a-InGaZnO₄ at a low density of 5.53 g/cm³, In atom (bonded to 5 O and 1 H; to 5 O without the defect; 2.04 Å from the defect) at interstitial H (charge -1; as H on metal; nearest metals In at 1.9 Å, In at 2.0 Å, In at 3.6 Å, In at 3.7 Å and In at 3.7 Å); LAK on r2SCAN geometries (remark: such values missed their lab check, which had only other elements; a learned potential made the glass; usually not the lowest form at this charge); quadrupole coupling C_Q of ¹¹⁵In -203 MHz